DFT results

According to ωB97X-D3(BJ), the product complex for the gas-phase ligand-exchange reaction Nb(CH3O)5 + Zn(C2H5)2 → Nb(C2H5)(CH3O)4 + Zn(C2H5)(CH3O) (singlet state) has a r(Zn–O) for the bond made in the reaction of 2.06 angstrom and a bond order (Mayer) of the Zn–O bond formed on going from reactants to products of 0.32.